Calculated properties

compound & case & theory & remark & share of the named motion in the band [%] \\
\hline
α-cristobalite SiO$_{2}$(101) with a single-silanol density of 4.9 nm⁻² & band of the rock of CH3 bonded to Si (the highest in wavenumber of 3 such; 3 modes per cell) at the reacting site before the step O-SiMe3* + Al2Me6 → O-Al2Me5* + SiMe4 (earlier: SiMe3(NMe2) binds at O-H and loses NMe2 as HNMe2), cell area 1.6 nm² & r2SCAN+rVV10 & - & 70 \\
hydroxylated α-Al$_{2}$O$_{3}$(0001) with a bridging OH density of 15.3 nm⁻² & band of the bend of OH bonded to two Al and Ru (the lower in wavenumber of 2 such; one mode per cell) at the reacting site after the step Ru(dmbd)(CO)3 → Ru(dmbd)(CO)2* + CO (dmbd = 2,3-dimethylbutadiene), cell area 1.4 nm² & r2SCAN+rVV10 & the product may have lower forms & 76 \\
bare Ru(0001) surface & band of the skeletal bend at C bonded to Ni, O and Ru (mixed with the skeletal bend at Ni bonded to three C and three Ru; the lower in wavenumber of 2 such; one mode per cell) at the reacting site after the step Ni(CO)4 → Ni(CO)3* + CO*, cell area 1.0 nm² & r2SCAN+rVV10 & the product may have lower forms & 37 \\